DFT results

Calculations on NdNiSn (Pnma, #62) with r2SCAN yield a states at Fermi level with spin-orbit coupling of 0.79 per eV per atom. With r2SCAN, we obtain for Hf3TiN4 (Pm-3m, #221) a states at Fermi level with spin-orbit coupling of 0.35 per eV per atom and a cohesive energy with spin-orbit coupling of 7.11 eV/atom. With r2SCAN, we obtain for Ba3Pt3Ga8 (Immm, #71) a states at Fermi level with spin-orbit coupling of 0.26 per eV per atom. Calculations on Ca2Ni3PdSb4 (P-4m2, #115) with r2SCAN yield a states at Fermi level with spin-orbit coupling of 0.51 per eV per atom. Calculations on La3RhSn3Ge2 (P-62m) with r2SCAN yield a states at Fermi level with spin-orbit coupling of 0.73 per eV per atom. Calculations on Rh3IrZn4 (P4/mmm, #123) with r2SCAN yield a states at Fermi level with spin-orbit coupling of 0.56 per eV per atom and a cohesive energy with spin-orbit coupling of 3.87 eV/atom. Calculations on VPd12Sn3 (P4/mmm, #123) with r2SCAN yield a states at Fermi level with spin-orbit coupling of 0.26 per eV per atom. With r2SCAN, we obtain for HfRhAs (Pnma, #62) a states at Fermi level with spin-orbit coupling of 0.06 per eV per atom. With r2SCAN+rVV10, we obtain for CaInSb (Cmcm, #63) a states at Fermi level with spin-orbit coupling of 0.07 per eV per atom. Calculations on Ta5AlP2 (I4/mcm) with r2SCAN yield a states at Fermi level with spin-orbit coupling of 0.44 per eV per atom and a cohesive energy with spin-orbit coupling of 6.67 eV/atom. Calculations on BiInSn2Te4 (I-4m2) with r2SCAN+rVV10 yield a states at Fermi level with spin-orbit coupling of 0.07 per eV per atom. With r2SCAN, we obtain for WIr5Al4 (P4/mmm, #123) a states at Fermi level with spin-orbit coupling of 0.20 per eV per atom and a cohesive energy with spin-orbit coupling of 6.23 eV/atom. With r2SCAN+rVV10, we obtain for Ra3Mn2S6 (I4/mmm, #139) a states at Fermi level with spin-orbit coupling of 0.34 per eV per atom. With r2SCAN, we obtain for BaSrZn2SnSi (P3m1, #156) a states at Fermi level with spin-orbit coupling of 0.23 per eV per atom. Calculations on YScNiIr (F-43m, #216) with r2SCAN yield a states at Fermi level with spin-orbit coupling of 0.54 per eV per atom and a cohesive energy with spin-orbit coupling of 5.43 eV/atom. Calculations on Zr3PdPt2ZnGa2 (Amm2, #38) with r2SCAN yield a states at Fermi level with spin-orbit coupling of 0.30 per eV per atom. Calculations on PuRhPdAu (Pmmm, #47) with r2SCAN yield a states at Fermi level with spin-orbit coupling of 0.34 per eV per atom. With r2SCAN, we obtain for Pd4Pt2Ga (P1, #1) a states at Fermi level with spin-orbit coupling of 0.91 per eV per atom. With r2SCAN, we obtain for HfMnP (P-62m, #189) a states at Fermi level with spin-orbit coupling of 0.43 per eV per atom and a cohesive energy with spin-orbit coupling of 5.22 eV/atom. Calculations on Y2ScAu2 (P4/mbm, #127) with r2SCAN yield a states at Fermi level with spin-orbit coupling of 1.23 per eV per atom. With r2SCAN+rVV10, we obtain for SrPtSb2 (Cmcm, #63) a states at Fermi level with spin-orbit coupling of 0.30 per eV per atom. Calculations on NiPd9Pt2 (P4/mmm, #123) with r2SCAN yield a states at Fermi level with spin-orbit coupling of 1.38 per eV per atom. With r2SCAN, we obtain for Au4InSb (Cm, #8) a states at Fermi level with spin-orbit coupling of 0.27 per eV per atom. Calculations on RbMnThS3 (Cmcm) with r2SCAN+rVV10 yield a states at Fermi level with spin-orbit coupling of 0.20 per eV per atom. Calculations on Hf2PdN (Cmcm) with r2SCAN yield a states at Fermi level with spin-orbit coupling of 0.63 per eV per atom. With r2SCAN+rVV10, we obtain for BaSnSb2 (I4/mcm, #140) a states at Fermi level with spin-orbit coupling of 0.15 per eV per atom. Calculations on VPd3Au2 (Cmmm, #65) with r2SCAN yield a states at Fermi level with spin-orbit coupling of 0.54 per eV per atom. With r2SCAN, we obtain for SrPd4Sn2 (P42/mnm, #136) a states at Fermi level with spin-orbit coupling of 0.57 per eV per atom. Calculations on ScHf2Ti3 (P-62m) with r2SCAN yield a states at Fermi level with spin-orbit coupling of 0.67 per eV per atom and a cohesive energy with spin-orbit coupling of 4.93 eV/atom. With r2SCAN+U, we obtain for double perovskite Sr2FeIrO6 (C2/m) a states at Fermi level with spin-orbit coupling of 0.25 per eV per atom. Calculations on Mg3Au2Zn2P4 (P-3m1, #164) with r2SCAN yield a states at Fermi level with spin-orbit coupling of 0.10 per eV per atom. With r2SCAN+rVV10, we obtain for Na2MnNpTe4 (P2/m) a states at Fermi level with spin-orbit coupling of 0.34 per eV per atom.